Simulation summary

BeAu2SnS4 [I-4]
functional: DFT (r2SCAN)
ΔHf: -0.38 eV per atom

Na2AgCl3 [Immm]
functional: r2SCAN+D4
remark: doubtful: it includes the strain energy of another functional's geometry
ΔHf: -1.63 eV per atom

Rb2PdO2 [Cmc21]
functional: hybrid DFT (HSE06)
ΔHf: -0.97 eV per atom

CaGeI4 [C2/m]
functional: DFT (r2SCAN)
remark: doubtful: it includes the strain energy of another functional's geometry
ΔHf: -1.23 eV per atom

SrAgZnAl2 [Imm2]
functional: AM05
ΔHf: -0.21 eV per atom

Cs2Rb2CdP2 [R-3m]
functional: DFT (r2SCAN)
ΔHf: -0.45 eV per atom

CsRbSnBrCl3I2 [C2]
functional: SevenNet-0 (machine-learned potential)
ΔHf: -1.36 eV per atom

Hg3TeS2 [C2]
functional: DFT (r2SCAN)
ΔHf: -0.21 eV per atom

PbSnSeTe [P21/m]
functional: SOGGA11
ΔHf: -0.45 eV per atom

ordered CaMg2S0.5Se2.5 [P-1]
functional: PET-OMat-S+D3(BJ) (machine-learned potential)
ΔHf: -1.58 eV per atom

TiRuAl [Cmcm]
functional: r2SCAN+SOC
ΔHf: -0.61 eV per atom

LiTiPtTl [F-43m]
functional: DFT (r2SCAN)
ΔHf: -0.52 eV per atom

La2PdIrIn4 [Amm2]
functional: BEEF-vdW
ΔHf: -0.59 eV per atom

V6AlZn [Pm-3]
functional: DFT-PBEsol
ΔHf: -0.05 eV per atom

CaZnHgF6 [Imm2]
functional: TM
ΔHf: -2.60 eV per atom

ZrNbAs2 [P-6m2]
functional: PET-OMat-S (machine-learned potential)
ΔHf: -0.77 eV per atom

Zr4VWN6 [C2/m]
functional: SevenNet-0 (machine-learned potential)
remark: not the ground state
ΔHf: -1.25 eV per atom

Mg2ZrO4 [C2/m]
functional: DFT-PBEsol
ΔHf: -2.99 eV per atom

SbAs3O4F4 [P1]
functional: r2SCAN+D3(BJ)
ΔHf: -1.76 eV per atom

ZrSnPtS6 [Cm]
functional: DFT (LDA)
remark: doubtful: it includes the strain energy of another functional's geometry
ΔHf: -0.88 eV per atom

Hg7Se6Te [R3m]
functional: DFT (r2SCAN)
ΔHf: -0.24 eV per atom

W2TiAl [P42/mmc]
functional: SCAN
remark: doubtful: it includes the strain energy of another functional's geometry
ΔHf: -0.13 eV per atom

PbZn2HgS4 [I-42m]
functional: DFT (LDA)
remark: doubtful: it includes the strain energy of another functional's geometry
ΔHf: -0.52 eV per atom

cubic spinel Zn2GeO4 [Fd-3m]
functional: DFT-PBEsol
ΔHf: -1.56 eV per atom

Ir2O3 [R-3c]
functional: r2SCAN+D3(BJ)-ATM
ΔHf: -0.49 eV per atom

ordered Cs0.5K0.5H [R3m]
functional: SevenNet-0 (machine-learned potential)
ΔHf: -0.18 eV per atom

Sr3Be3SbAs2H3 [R3]
functional: DFT-PBEsol
ΔHf: -0.72 eV per atom

LuO2 [C2/m]
functional: DFT (r2SCAN)
ΔHf: -3.21 eV per atom

Nb5AlC2 [P-6m2]
functional: PET-OMAD-S (machine-learned potential)
ΔHf: -0.43 eV per atom

InAu2Sb [Pm]
functional: DFT (LDA)
remark: doubtful: it includes the strain energy of another functional's geometry
ΔHf: -0.14 eV per atom

Cs2Al2P2S [C2/m]
functional: PBEsol+D3(BJ)
ΔHf: -0.86 eV per atom

CaPt4Ag [F-43m]
functional: optB88-vdW
ΔHf: -0.58 eV per atom